{"formula": "Sc3BiO4Se2", "sg": "Amm2", "xc": "DFT (r2SCAN)", "conduction-band effective mass [m_e]": 0.78}
{"formula": "Zn2PI", "sg": "R3m", "case": "sheet, 4 layers", "xc": "revPBE+D3(BJ)", "computed direct band gap [eV]": 1.029}